Crystal	Space group	System	Theory	Result
tetragonal Be2Zn3SSe4	I-4m2, tetragonal	-	DFT-HSE06	length of lattice vector a 3.813 angstrom; c 27.46 angstrom
monoclinic LaBS3	C2/m, monoclinic	-	DFT-r2SCAN	length of lattice vector a 10.35 angstrom; cell length b 8.309 angstrom; c 4.575 angstrom
trigonal MgPb2Se3	P-3m1, trigonal	-	DFT-r2SCAN	length of lattice vector a 4.184 angstrom; c 20.94 angstrom
trigonal niobium monosulfide (NbS)	P3m1, trigonal	substitutional aluminum impurity at the niobium site, 1 in every 18 substituted	DFT-r2SCAN	length of lattice vector a 3.297 angstrom; c 3.317 angstrom; doped-site bond distance d_avg, averaged over the 6 nearest neighbours 2.487 angstrom; per-atom volume change ΔV/V0 0.085 %
monoclinic indium vanadate	C2/m, monoclinic	substitutional germanium impurity at the indium site (site 2 of 2), 1 in every 4 substituted	DFT-HSE06	length of lattice vector a 10.27 angstrom; cell length b 9.410 angstrom; c 7.037 angstrom; doped-site bond distance d_avg, averaged over the 6 nearest neighbours 2.197 angstrom; per-atom volume change ΔV/V0 -0.224 %
orthorhombic ordered BaAg2Sb0.5As1.5	C222, orthorhombic	-	DFT-PBEsol	length of lattice vector a 6.452 angstrom; cell length b 6.456 angstrom; c 11.21 angstrom
monoclinic AgS2	Cc, monoclinic	substitutional tellurium impurity at the sulfur site (site 4 of 4), 1 in every 24 substituted	DFT-r2SCAN	length of lattice vector a 6.409 angstrom; cell length b 11.20 angstrom; c 7.889 angstrom; average nearest-neighbor distance at the doped site 2.493 angstrom; per-atom volume change ΔV/V0 1.731 %
monoclinic ordered Ga0.625Al0.375As0.25Sb0.75	Pm, monoclinic	substitutional germanium impurity at the arsenic site (next to 2 Al and 2 Ga), 1 in every 4 substituted	DFT-r2SCAN	length of lattice vector a 7.352 angstrom; cell length b 4.249 angstrom; c 14.07 angstrom; doped-site bond distance d_avg, averaged over the 4 nearest neighbours 2.473 angstrom; per-atom volume change ΔV/V0 -0.032 %
Cu2HgGeSe2Te2	C2	Cd substituting for Hg, 1 in 4	DFT-r2SCAN	length of lattice vector a 12.91 angstrom; cell length b 5.994 angstrom; c 5.980 angstrom; doped-site bond distance d_avg, averaged over the 4 nearest neighbours 2.754 angstrom; per-atom volume change ΔV/V0 -0.086 %
orthorhombic MgScAu2Si2	Amm2, orthorhombic	-	DFT-r2SCAN	length of lattice vector a 6.904 angstrom; cell length b 4.190 angstrom; c 7.253 angstrom
Ga2AlB2As5	R3m	Cd substituting for Ga (site 2 of 2), 1 in 6	DFT-r2SCAN	length of lattice vector a 3.756 angstrom; c 47.35 angstrom; doped-site bond distance d_avg, averaged over the 4 nearest neighbours 2.534 angstrom; per-atom volume change ΔV/V0 1.043 %
ZnGa2SnN4	I-4	-	DFT-r2SCAN	length of lattice vector a 4.638 angstrom; c 9.192 angstrom